Calculated properties

compound  space group  theory  result
CuInSb2Se5  Cmc21  r2SCAN+rVV10  electron effective mass along a 0.13 m_0; effective mass of electrons along the crystallographic b axis 0.28 m_0; effective electron mass in the c direction 0.41 m_0
BeThN2  Cmcm  r²SCAN  electron effective mass along a 0.40 m_0; effective mass of electrons along the crystallographic b axis 0.40 m_0; effective electron mass in the c direction 0.72 m_0
calcium cadmium fluoride (CaCdF4)  P4/mmm  r²SCAN  mn* parallel to the (001) plane 0.51 m_0; effective electron mass in the c direction 0.56 m_0
rubidium potassium cadmium bromide (RbK2CdBr5)  I4/mcm  r2SCAN+rVV10  mn* parallel to the (001) plane 0.50 m_0; effective electron mass in the c direction 0.44 m_0